When a Sr₂ScAlSe₅(010) slab in Cmc2₁, orthorhombic (terminated by half a plane of Se over Se, from the bulk band edges) is calculated with r2SCAN+rVV10, the ionization potential is 6.31 eV.

We ran hybrid DFT (HSE06) on a Ba₅SiO₄Br₆(110) slab in C2/c, monoclinic (terminated by half a plane of Br over Br and Ba, from the bulk band edges) and found that its ionization potential is 6.68 eV.

We ran DFT (r2SCAN) on a Sm(SeO₃)Cl(001) slab in Pnma, orthorhombic (terminated by OCl over Se, from the bulk band edges) (remark: 4f levels left out) and found that its ionization potential is 7.65 eV.

We ran DFT (r2SCAN) on a MgH₄C₄O₆(110) slab in C2/c, monoclinic (terminated by H over O, from the bulk band edges) and found that its ionization potential is 7.33 eV.

We ran DFT (r2SCAN) on a MgGa₂GeN₄(101) slab in I4̄2m, tetragonal (terminated by half a plane of Mg over N, from the bulk band edges) and found that its ionization potential is 5.57 eV.

We ran hybrid DFT (HSE06) on a Na₂S₂O₆·2H₂O(011) slab in Pnma, orthorhombic (terminated by H over O, from the bulk band edges) and found that its ionization potential is 8.06 eV.

When a Ca₄Nb₂O₉(103̄) slab in P2₁/c, monoclinic (terminated by O over CaNb₂O₄, from the bulk band edges) is calculated with DFT (r2SCAN), the ionization potential is 6.13 eV.

When a TiSnO₃(111) slab in P2₁/m, monoclinic (terminated by Sn (out of SnO) over O, O, O (out of SnO) and Ti, from the bulk band edges) is calculated with hybrid DFT (HSE06), the ionization potential is 5.58 eV.

We ran DFT (r2SCAN) on a Ce₃BeCrS₇(101̄1) slab in P6₃, hexagonal (terminated by S over half a plane of S and Cr, from the bulk band edges) and found that its ionization potential is 5.25 eV.

We ran hybrid DFT (HSE06) on a Zn₂InTaN₄(010) slab in Pmn2₁, orthorhombic (terminated by Zn₂N₂ over InTaN, from the bulk band edges) and found that its ionization potential is 6.37 eV.

When the (11-20) surface of Sr4SnO6 in R-3c (ending in 2 Sr over 2 O, from the bulk band edges) is calculated with DFT (r2SCAN), the ionization potential is 4.31 eV.

When the (01-12) surface of SrMn(CO3)2 in R-3 (ending in half a plane of O over C, O, half a plane of O and SrMn, from the bulk band edges) is calculated with hybrid DFT (HSE06), the ionization potential is 7.18 eV.

When a C₂₆H₃₆Cd₂N₂S₆(001) slab in P1̄, triclinic (terminated by H over CH₄ (out of CdCH₆), C (out of CS) and CNH₂, from the bulk band edges) is calculated with r2SCAN+rVV10, the ionization potential is 3.93 eV.

We ran DFT (r2SCAN) on the (10-10) surface of BaZnO2 in P3121 (ending in O over BaZn, from the bulk band edges) and found that its ionization potential is 4.50 eV.

We ran hybrid DFT (HSE06) on a SrHf(BO₃)₂(011̄2) slab in R3̄, rhombohedral (terminated by O over B, O, O and SrHf, from the bulk band edges) and found that its ionization potential is 8.53 eV.

When a LaAgZnAs₂(112̄0) slab in P3m1, trigonal (terminated by LaAgZnAs₂ over LaAgZnAs₂, from the bulk band edges) is calculated with hybrid DFT (HSE06), the ionization potential is 3.98 eV.

When an ordered Cd₀.₂₅Zn₀.₇₅S(210) slab in P4̄3m, cubic (terminated by half a plane of Zn over S, Zn (out of CdZn) and S, from the bulk band edges) is calculated with DFT (r2SCAN), the ionization potential is 6.04 eV.

When a Ba₃Sr₃As₂P₄(101̄1) slab in P6̄2m, hexagonal (terminated by half a plane of Sr over Ba, from the bulk band edges) is calculated with r2SCAN+rVV10, the ionization potential is 2.77 eV.

We ran DFT (r2SCAN) on an Ag₂CdGeS₄(101) slab in I4̄2m, tetragonal (terminated by half a plane of Cd over S, from the bulk band edges) and found that its ionization potential is 5.66 eV.

We ran hybrid DFT (HSE06) on the (001) surface of MnMoTeO6 in P21212 (ending in 2 O over Mo, from the bulk band edges) and found that its ionization potential is 7.88 eV.

We ran hybrid DFT (HSE06) on a Sr₂Ta₂O₇(110) slab in Cmcm, orthorhombic (terminated by SrO over O, from the bulk band edges) and found that its ionization potential is 6.21 eV.

When a MgMo₃S₄(010) slab in P1̄, triclinic (terminated by S over S and Mg, from the bulk band edges) is calculated with DFT (r2SCAN), the ionization potential is 4.87 eV.

We ran r2SCAN+rVV10 on a CdBeTe₂(100) slab in Pmc2₁, orthorhombic (terminated by CdTe over BeTe, from the bulk band edges) and found that its ionization potential is 5.03 eV.

We ran DFT (r2SCAN) on a (010) slab of monticellite (CaMgSiO₄) in Pnma, orthorhombic (terminated by half a plane of Mg over O, from the bulk band edges) and found that its ionization potential is 5.76 eV.

We ran hybrid DFT (HSE06) on a Ba₂ZnAsN(001) slab in P2₁/m, monoclinic (terminated by Ba over As, from the bulk band edges) and found that its ionization potential is 2.62 eV.

When the (010) surface of BiZn2VO6 in P-1 (ending in O over ZnO, from the bulk band edges) is calculated with DFT (r2SCAN), the ionization potential is 7.34 eV.

We ran DFT (r2SCAN) on the (110) surface of Sr2ZnN2 in I4/mmm (ending in Sr2ZnN2 over Sr2ZnN2, from the bulk band edges) and found that its ionization potential is 3.26 eV.

We ran hybrid DFT (HSE06) on a Ca₂MnHfO₆(010) slab in P2₁/c, monoclinic (terminated by O over O and Ca, from the bulk band edges) and found that its ionization potential is 7.60 eV.

When the (0001) surface of TlLuSe2 in R-3m (ending in half a plane of Tl over Se, from the bulk band edges) is calculated with r2SCAN+rVV10, the ionization potential is 3.55 eV.

When a Ba₂MgH₆(011̄1) slab in P3̄m1, trigonal (terminated by 2 H over H, from the bulk band edges) is calculated with DFT (r2SCAN), the ionization potential is 5.04 eV.

We ran hybrid DFT (HSE06) on a Sr₃AlSb₃(001) slab in Cmce, orthorhombic (terminated by Sr over 2 Sr, from the bulk band edges) and found that its ionization potential is 3.74 eV.

When a Sr₃Nb₂O₈(011̄5) slab in R3̄m, rhombohedral (terminated by O over 2 O, from the bulk band edges) is calculated with hybrid DFT (HSE06), the ionization potential is 7.41 eV.